Simulation summary

Crystal	Symmetry	Functional	Remark	Electron effective mass [m₀]
C12H14Cl2P2O8	P-1	DFT-LDA	doubtful	3.10